{"compound": "Ti3CoS6", "space_group": "R3", "system": "R3 order with 55% unlike pairs", "method": "DFT (r2SCAN)", "mean atomic volume [Å³ per atom]": 18}
{"compound": "GaSc4YN6", "space_group": "P3m1", "method": "DFT (PBEsol)", "mean atomic volume [Å³ per atom]": 11}
{"compound": "LiNi3C", "space_group": "Pm-3m", "method": "MS-PBEl", "mean atomic volume [Å³ per atom]": 10}
{"compound": "Co3ScZr2", "space_group": "Immm", "method": "DFT (r2SCAN)", "mean atomic volume [Å³ per atom]": 16}